WTi2(010) [No. 11], film thickness 6.7 Å by N12 -> vacuum work function 4.20 eV
Zn5Sc4Ca(110) [No. 123], film thickness 4.7 Å by LDA -> vacuum work function 3.58 eV
AlZn2Mg2, film with its surfaces parallel to the (100) planes, thickness: approx. 13 Å, indexing: ordered cell, substitution: Ca for outermost Mg by PBEsol -> vacuum work function 2.86 eV
Cu2Mg(10-10) [No. 194], film thickness 4.3 Å by HISS (remark: doubtful) -> vacuum work function 3.65 eV